According to MS-PBEl, the (110) surface of Mg4ScZn5 in P4/mmm (9.2 Å film) (remark: doubtful: it includes the strain energy of another functional's geometry) has a γ_surf of 0.89 J/m².
According to OFR2, the (100) surface of Ag1 Si2 Sr1 Zn1 in I-4m2, no. 119 (8.5 Å thick film) has a work function Φ of 3.55 eV.